γ-AlTi (P4/mmm, no. 123), dilute Sn impurity; r2SCAN (remark: it replaces Al; with a chemical potential of -0.74 eV for the replaced atom); solution energy E_sol (elemental solute reference): -0.49 eV
Mn2Ge (P63/mmc), dilute Rh solute; r2SCAN (remark: it replaces Mn; with a chemical potential of -0.09 eV for the replaced atom); solution energy E_sol (elemental solute reference): -0.93 eV